| Formula | Symmetry | Case | Theory | Remark | Result |
|---|---|---|---|---|---|
| Cd4Ta2O9 | Cc | (010) surface | DFT (r2SCAN) | - | specific surface energy 1.20 J m-2 |
| Ba5Ta2O10 | Ama2 | - | DFT (r2SCAN) | - | calculated band gap Eg 3.31 eV |
| SrCu9Al4 (10-10) surface | R3c | - | DFT (r2SCAN) | - | specific surface energy 1.39 J m-2 |
| La12AlGe8Si3 | Amm2 | - | DFT (r2SCAN) | - | ΔE vs. competing phases 43 meV per atom; DOS at the Fermi level 0.48 per eV per atom |
| pyrite-type GeN2 | Pa-3 | - | DD-r²SCANH with spin-orbit coupling | - | calculated band gap Eg 4.09 eV |
| AgZnGaTe3 | Cm | - | r²SCAN+rVV10 | - | volumetric mass density 5.87 g/cm^3; ΔE vs. competing phases 17 meV per atom; E_coh 2.93 eV/atom |
| NaMgSbO4 | Pbcn | - | hybrid DFT (HSE06) | - | calculated band gap Eg 4.53 eV |
| Pd20Te7 | R-3 | (3-2-12) surface | DFT (r2SCAN) | - | specific surface energy 0.88 J m-2 |
| Sc5Pd4Pt5ZnSn4 | R3m | interstitial He | DFT (r2SCAN) | - | change in total magnetic moment of the cell on adding one He atom 0.00 μB |
| CuMnS2 | Pnma | - | DFT (r2SCAN) | - | calculated band gap Eg 0.00 eV |
| Fe2O(NO3)4 | C2 | - | r²SCAN+U+rVV10 | with most of the surface rearranged | ⟨γ⟩_Wulff 0.26 J m-2; flatness of the equilibrium crystal shape 1.11 |
| InHf3N5 | Cmcm | - | r²SCAN, harmonic | - | minimum optical phonon frequency at q = 0 (r2SCAN, imaginary given as negative) -12 1/cm; r2SCAN frequency of the highest-lying Γ phonon before the LO-TO correction 707 1/cm; minimum r2SCAN phonon frequency at cell-doubling zone-boundary points (negative if imaginary) -17 1/cm; r²SCAN minimum phonon frequency (negative if imaginary, otherwise set to 0) -17 1/cm; maximum phonon frequency (r2SCAN) 711 1/cm |